Computed values

r2SCAN meta-GGA run on BaCa8AsP5 (P1, No. 1) finished: volume = 28 Å³ per atom
r²SCAN+D3(BJ) run on PtN2O2 (R-3m), at 1 GPa finished: volume = 13 Å³ per atom